DFT results

Q: What does r2SCAN on HSE06 geometries give for a complex of an O atom occupying a N lattice site and a missing B atom ($\mathrm{O_{N}}$–$\mathrm{V_{B}}$) in hexagonal BN (at the measured lattice, charge -1, spin 1/2, about C2v symmetry, nucleus: B with 3 N at 1.40 to 1.49 Å, 1.4 Å from the atom with the most spin, mean of 2 alike) (remark: in a test radical the isotropic part was over 25% off the all-electron value)?
A: The isotropic ¹¹B hyperfine coupling a is 6.17 MHz and the axial ¹¹B hyperfine coupling b (A∥ = a + 2b) is 5.25 MHz.